Simulation summary

cubic yttrium sesquioxide, manganese at an interstitial site ($\mathrm{Mn_{i}}$), atoms exchanged with reservoirs of the pure elements
functional: HSE06 hybrid DFT
remark: a lower state may be missing; a hybrid suits this metal reservoir poorly; not checked against measurements
energy of formation for net charge 0 with the electron chemical potential at the VBM: 4.44 eV
energy of formation for net charge -1 with the electron chemical potential at the VBM: 9.53 eV

F-terminated Si(100)-(2×1), one F per dimer atom, etch step (*Si)2(*SiF)CF + F(g) → (*Si)2CF2 + *SiF• (F• breaking the C-Si dimer bond, from the C side; C in place of the reacting Si atom), surface area of 1.18 nm² per cell
functional: RPBE//r²SCAN+rVV10
remark: not checked against measurements
minimum ΔE$_{rxn}$ over the sites sampled (separated reactants → product): -2.22 eV

α-aluminum(III) oxide (R$\bar{3}$c), platinum replacing aluminum (PtAl), charge -2, spin 1/2, about C1 symmetry, nucleus: O with 3 Al at 1.78 to 1.88 Å, 2.54 Å from the atom with the most spin
functional: r²SCAN on HSE06 geometries
remark: this charge is never the stable one
¹⁷O quadrupole coupling constant: 2.48 MHz
spin density integrated over the atom's Voronoi cell: 0.051 electrons

wurtzite gallium mononitride, magnesium replacing gallium next to a gallium vacancy (MgGa–VGa), overall spin moment 3 μB when the defect charge is -1, 2 μB when it is -2
functional: HSE06 hybrid DFT
remark: the spin is unsure; the pair isn't bound at some charges
ΔQ in the one-dimensional configuration coordinate diagram (-1/-2): 1.66 amu^½ Å
ΔR$_{max}$ between charge states -1 and -2: 0.12 Å

NiSi2 (Fm-3m), dissolved Ta, rich limits set by the pure elements or spontaneous vacancies, ignoring other compounds
functional: optB86b-vdW on r²SCAN geometries
remark: not checked against measurements; this route is in doubt
equilibrium E$_{a}$ for interstitial diffusion from the ground-state site, Ni-rich: 4.99 eV
equilibrium E$_{a}$ for interstitial diffusion from the ground-state site, Si-rich: 4.83 eV

SiHI$_{2}$ on Co/Si-terminated CoSi(100) with preadsorbed acac (2.6 nm⁻²), 1.56 nm² cell, acac: acetylacetonate
functional: optB88-vdW//rev-vdW-DF2
remark: the same calculation in rev-vdW-DF2 missed its lab check on clean surfaces
formation energy relative to HI(g), SiH$_{4}$(g) and H$_{2}$(g): -2.70 eV

the reaction 2 Ni(PF3)4(g) + 27 AlH3(N(CH3)3)(g) → Ni2Al3(s) + 24 AlF(g) + 27 N(CH3)3(g) + 57/2 H2(g) + 8 PH3(g)
functional: RPBE//rev-vdW-DF2
remark: this method missed its lab check, putting depositions too far uphill
reaction energy from total electronic energies: 3.86 eV
free energy of reaction, ΔG$_{r}$, at 200 °C and a partial pressure of 1 bar for each gas: -37.35 eV
free energy of reaction, ΔG$_{r}$, at 300 °C and a partial pressure of 1 bar for each gas: -45.36 eV
free energy of reaction, ΔG$_{r}$, at 400 °C and a partial pressure of 1 bar for each gas: -53.35 eV

amorphous In-Ga-Zn oxide (In:Ga:Zn = 1:4:1), Ga atom (bonded to 5 O; to 6 O without the defect; 2.34 Å from the defect) at an O vacancy (charge +2; the missing O was bonded to 3 Ga; nearest metals Ga at 1.6 Å, Ga at 2.3 Å, Ga at 3.0 Å, Ga at 3.2 Å and Ga at 3.3 Å)
functional: r2SCAN meta-GGA
remark: not checked against measurements; a learned potential made the glass; includes a lasting rearrangement of the glass; without the cell's charged background, about 0.2 eV higher per unit of positive charge; with the core hole its sign may differ
initial-state ΔBE(Ga 1s) vs. the Ga mean in the defect-free film: -0.20 eV
defect-induced initial-state shift in the Ga 1s binding energy of the same atom: 0.35 eV